Simulation summary

Calculations on one Ne atom in methylated silica glass (SiCOH) with three Si atoms for every two methyl groups (simulation cell Si<sub>27</sub>C<sub>18</sub>O<sub>45</sub>H<sub>54</sub>) (lowest-energy interstitial site of one cell, centre 2.25 Å from the nearest pristine host atom, shortest contact with the host Ne···H 2.54 Å) with rev-vdW-DF2 on r²SCAN+rVV10 geometries (remark: not checked against measurements; the glass is a bond-switching model) yield a solution energy (from the free gas, negative if bound) of -0.09 eV. Calculations on an Al<sub>Nb</sub> center in hexagonal niobium mononitride (P-6m2, no. 187) (chemical potentials bounded by the elemental phases or spontaneous vacancy formation, competing compounds not considered) with optB86b-vdW on r²SCAN geometries (remark: not checked against measurements) yield a solution energy (Nb-rich, Al from bulk Al) of 2.50 eV and a solution energy (N-rich, Al from bulk Al) of -0.18 eV. With PBE0-D3(BJ) on r²SCAN+rVV10 geometries, we obtain for one HCl molecule in hydrogenated amorphous silicon carbonitride (SiCN:H) with 39% H (modelled as Si36N22C28H54) (at one cell's lowest site, centred 2.79 Å from the nearest atom of the undisturbed glass, closest contact H to H 1.54 Å) (remark: not checked against measurements; the glass is a bond-switching model; for the intact gas, which may also react with the glass) a solution energy (from the free gas, negative if bound) of -0.47 eV. Calculations on the bound H–vacancy pair, with the vacancy on the Nb site, in trigonal diniobium nitride (P-31m, no. 162) (H with 3 Nb and 1 N neighbors, including Nb vacancy formation, chemical potentials from gaseous H<sub>2</sub> for H and the pure element for Nb) with RPBE on rescaled r²SCAN geometries (remark: not checked against measurements) yield a solution energy (without zero-point energy) of 2.39 eV and a solution energy (with zero-point energy from r2SCAN) of 2.45 eV.